First-principles data

[hybrid DFT (HSE06)] rutile GeO2 in P42/mnm, Ni on Ge's site, charge -2, spin 1, about D2h symmetry: total net spin on germanium atoms = 0.01 electrons, total net spin on nickel atoms = 1.74 electrons, total net spin on oxygen atoms = 0.25 electrons
[DFT (r2SCAN)] NbAs in I41md, free-standing 1.13 nm thick (112) film, 10 atomic layers, unlike faces with the top one Nb-terminated, with 3.2 H atoms/nm² adsorbed in an ordered layer on the top face (remark: magnetic here, unlike the bulk, perhaps spuriously): perpendicular offset Δz of H above the highest-lying atom of the film = 0.95 Å, minimum distance between adsorbed H and its nearest Nb neighbor = 1.94 Å
[transition-state theory on PBEsol with r²SCAN+rVV10's prefactor] single Pd adatom at an A step (with a square microfacet) of Cu(111) (remark: the same calculation in r2SCAN+rVV10 missed its lab check on barriers; only a scale, as the barrier is under 3 kT): adatom jump rate per path on the terrace at 25 °C = 1.6e+11 s⁻¹, adatom jump rate per path on the terrace at 100 °C = 2.7e+11 s⁻¹, adatom jump rate per path on the terrace at 250 °C = 4.6e+11 s⁻¹, adatom jump rate per path on the terrace at 400 °C = 6.3e+11 s⁻¹
[r²SCAN ΔSCF on r²SCAN+rVV10 geometries] amorphous Al2O3 with 7.2 OH per nm², C atom (bonded to 3 H and C; one of 8 alike) of intact adsorbed Ti(OiPr)4, coverage 0.45 per nm² (remark: its lab check passed, but had no case like this; one small patch, and a learned potential made the glass; the surface is metastable, as it has a lower form; a bond of the surface opens): C 1s binding energy (referenced to the vacuum level of the adsorbate-free surface, calibrated to one measured line) = 290.12 eV
[r²SCAN+rVV10] Pd_4/SiO2(101) (α-cristobalite, 2.4 OSiMe3 nm⁻², 2.4 OH nm⁻²), lowest-energy geometry found, no chemical reaction with the support (remark: this method missed its lab check; may include a change of the surface itself; an atom lies within the surface; rests on an intact structure that is metastable against reacting with the surface): cluster binding energy per atom vs. separated adatoms on the surface (positive = bound) = 0.59 eV, detachment energy of one atom to an isolated adatom = 1.47 eV, E_2 + E_2 − E_N (adsorbed clusters, N the total number of atoms) = 1.81 eV
[PBE0-D3(BJ) on r²SCAN+rVV10 geometries] a-SiO2 with OH:Si = 1:6 (Si36O75H6 cell), reaction Si-O + CH3OH → Si-OCH3 + H-O of one molecule with one Si-O bond, attack at the Si of one SiO4 unit, 1.64 Å bond taken as typical, leaving O shared by 2 Si with a bridging angle of 132° (remark: the same calculation in r2SCAN+rVV10 missed its lab check on reaction energies; the glass is a bond-switching model; includes a lasting rearrangement of the glass): Δ_rE relative to the infinitely separated molecule and glass, negative if exoergic = 0.81 eV
[r²SCAN with a full core hole] amorphous In-Zn oxide (In:Zn = 1:5), O atom (neighbours Zn at 1.96 Å (which has 4 O), Zn at 1.97 Å (4 O), Zn at 2.08 Å (4 O), Zn at 2.18 Å (3 O); 2.72 Å from the defect) at an O vacancy (charge 0; the missing O was bonded to 4 Zn; nearest metals Zn at 1.4 Å, Zn at 1.7 Å, Zn at 2.1 Å, Zn at 2.5 Å and Zn at 3.6 Å), 1 eV broadening, energy scale calibrated to ZnO's measured peak (remark: such values missed their lab check; a learned potential made the glass): O K-edge XANES onset energy at σ = 0.25 Mb = 531.65 eV, centre of gravity of the oxygen K-edge X-ray absorption spectrum over 528–548 eV = 538.30 eV, O K-edge NEXAFS peak position (1st of 2) = 533.9 eV, position of the 2nd of 2 oxygen K-edge absorption peaks = 542.6 eV
[r²SCAN+rVV10//rev-vdW-DF2] SiH2Cl2 adsorbed on (112)-oriented, Si-terminated tetragonal WSi2 after prior adsorption of 18.5 W atoms/nm², simulation cell of 1.24 nm² in the surface plane (remark: the same calculation in rev-vdW-DF2 missed its lab check on clean surfaces; the surface itself rearranges; an adsorbed state may be short-lived; it may split as it lands; the layer is metastable): surface binding energy of the adsorbate, E_b (negative if bound) = -4.27 eV
[HSE06//r²SCAN+rVV10] (2×1) Si(100) with Br on every dimer atom, one each, lateral cell area of 1.18 nm²: HOMO level of the slab's upper half relative to vacuum = -6.23 eV, E_CBM − E_vac for the slab's top half = -4.54 eV
[DFT-PBEsol] lone Mn adatom on biaxially stretched single-layer WS2 (3% tensile strain) (remark: the same calculation in r2SCAN+rVV10 missed its lab check on metal adatoms; a closer site of lower spin may have been missed; functionals disagree on its spin): E_b of the adatom relative to the free atom (negative = bound) = -1.080 eV
[r²SCAN with half a core hole] amorphous oxide of In and Ga in the atomic ratio 2:1, O atom (neighbours Ga at 2.02 Å (which has 5 O), Ga at 2.02 Å (5 O), In at 2.11 Å (5 O), In at 2.36 Å (6 O); 3.03 Å from the defect) at an O vacancy (charge 0; the missing O was bonded to 2 In and 2 Ga; nearest metals In at 1.8 Å, Ga at 1.8 Å, In at 2.1 Å, Ga at 2.3 Å and Ga at 3.7 Å), 1 eV smearing, energy calibration from the experimental ZnO peak position (remark: such values missed their lab check; a learned potential made the glass): O K-edge XANES onset energy at σ = 0.25 Mb = 531.53 eV, centre of gravity of the oxygen K-edge X-ray absorption spectrum over 528–548 eV = 538.72 eV, O K-edge NEXAFS peak position (1st of 3) = 533.3 eV, position of the 2nd of 3 oxygen K-edge absorption peaks = 535.0 eV, energy position of peak 3 of 3 in the O K-edge absorption spectrum = 539.9 eV
[rev-vdW-DF2] Si2H6 on F-precovered Mo(321) (10.8 F/nm²), simulation cell of 1.11 nm² in the surface plane (remark: a rough estimate, and no saddle; the path's top lies elsewhere): molecular penetration barrier of the covering layer, gas-phase reference = 0.36 eV
[DD-RSH-CAM] HfZrO4 in P-1, Pd on Hf's site, an ordered alloy (remark: a further charge may be stable): upper limit of the stable charge-state range = 0.00 e, minimum stable charge state = -4 e
[HSE06 (relaxed in HSE06)] interstitial O in amorphous In-Ga oxide (In:Ga = 1:5), at a site where it rests at charge 0 as a peroxide ion, with O bonded to Ga at 1.86 Å, Ga at 2.35 Å, and O bonded to Ga at 2.04 Å, Ga at 2.19 Å, In at 2.32 Å, Fermi level at the conduction band minimum, against ½O2 (remark: a learned potential made the glass; not checked against measurements, and a related check on crystals missed; one site in one model; includes a lasting rearrangement of the glass): energy required to form the defect in charge state 0 = 0.84 eV, energy required to form the defect in charge state -1 = -0.10 eV, energy required to form the defect in charge state -2 = -1.96 eV
[HSE06 (relaxed in HSE06)] interstitial F in non-crystalline In2O3, site where it relaxes to a fluoride ion in the -1 charge state, d(F–In) = 2.30, 2.33, 2.35 Å, E_F = E_C, μ_F = ½E(F2) (remark: a learned potential made the glass; not checked against measurements; one site in one model): energy required to form the defect in charge state -1 = -2.59 eV
[optB86b-vdW on r²SCAN geometries] TiC (titanium monocarbide) in #225, dissolved K, chemical potentials bounded by the elemental phases or spontaneous vacancy formation, competing compounds not considered (remark: the same calculation in r2SCAN missed its lab check; this route is in doubt): equilibrium E_a for Ti-vacancy-assisted diffusion from the ground-state site, Ti-rich = 5.92 eV, activation energy for Ti-vacancy-mediated diffusion at equilibrium under C-rich conditions, referenced to the most stable site = 5.06 eV
[hybrid DFT (HSE06)] zircon-type ZrSiO4, substitutional cerium impurity at the zirconium site (remark: not checked against measurements): ZPL for capture of a valence-band hole (initial charge state -1) = 3.62 eV, Franck–Condon shift for hole capture at charge -1 = 0.98 eV, avg. phonon energy (h⁺ capture at q = -1) = 88 meV, lower-bound estimate of the Huang–Rhys parameter S for hole trapping in charge state -1 = 11.1, classical energy barrier for hole capture by multiphonon emission at charge -1 = 1.79 eV, emission peak energy for radiative hole capture in charge state -1 = 2.64 eV
[RPBE on rescaled rev-vdW-DF2 geometries] Al/Co-terminated CoAl(110) with one Co atom 0.2 Å below the surface replaced by Ir (remark: the same calculation in rev-vdW-DF2 missed its lab check on pure metals): E_f(Ir_Co) vs. solid Ir and FM bulk Co = -1.02 eV, segregation energy relative to the equivalent site 4.1 Å below the surface (negative if this site is favored) = -0.35 eV
[r²SCAN on HSE06 geometries] C in Fd-3m, Mg on C's site next to O on C's site, charge +1, spin 3/2, about Cs symmetry (remark: the ground state is unsure): total net spin on carbon atoms = 2.77 electrons, total net spin on magnesium atoms = 0.12 electrons, total net spin on oxygen atoms = 0.10 electrons
[LAK on r²SCAN geometries] amorphous In-Zn oxide (In:Zn = 1:1), O atom (of a hydroxyl; neighbours Zn at 2.00 Å (which has 4 O), In at 2.20 Å (5 O), In at 2.22 Å (5 O); H at 1.009 Å; 1.01 Å from the defect) at an O vacancy holding two H (charge +2; as one H on metal and a hydroxyl; the missing O was bonded to 2 In and 2 Zn; nearest metals Zn at 1.9 Å, In at 2.1 Å, Zn at 2.6 Å, In at 3.0 Å and In at 3.6 Å) (remark: such values missed their lab check; a learned potential made the glass): ¹⁷O C_Q = -4.15 MHz, quadrupolar asymmetry parameter η_Q = 0.34
[HSE06 at r²SCAN's lattice] CuAu-I ordered In0.5Ga0.5As in #115, complex of an indium-site vacancy and an interstitial hydrogen atom, In and Ga in alternate (001) planes (the real alloy is mostly random), charge -2, Cs symmetry, local vibrational mode: the highest of 3, mainly a stretch of As-H: harmonic wavenumber for a supercell of 64 lattice sites with single-k-point sampling = 2187 cm^-1
[r²SCAN on HSE06 geometries] 4H-carborundum, complex of a substitutional beryllium impurity at the silicon site and a substitutional fluorine impurity at the carbon site, 4H polytype, charge 0, spin 1/2, on the hexagonal site of Si and the quasi-cubic site of C, about C1 symmetry, nucleus: F with 2 Si at 1.85 Å, part of the defect, 2.58 Å from the atom with the most spin (remark: this charge is never the stable one): spin-up minus spin-down electron count in the atom's Voronoi cell = 0.110 electrons
[DFT-PBEsol] Pca2₁ Hf0.5Zr0.5O2 with Y on 6.25% and W on 3.12% of the cation sites, stress-free, single Zr15Hf14Y2WO64 special quasirandom structure, collective polarization reversal through the Pbcm intermediate with oxygen crossing the cation planes (remark: not checked against measurements): switching barrier E_b = 149.8 meV per formula unit, relative energy of the reversed state (initial state = 0, dopants not redistributed) = 1.6 meV per formula unit, P_s along c (ΔP/2) = 67.3 μC cm⁻²
[RPBE] W interfacial diffusion along the coincidence boundary between Rh(111) and 3C-SiC(111) terminated by Si, surface cell ratio 4:3, misorientation 30°, ε1 = 0.7% and ε2 = 0.7% in SiC (remark: the same calculation in r2SCAN missed its lab check; an idealized interface): energy of W in the substitutional position above its ground-state configuration there = 0.00 eV, energy of the W_Rh–V_Rh pair relative to the most stable W state there = 1.22 eV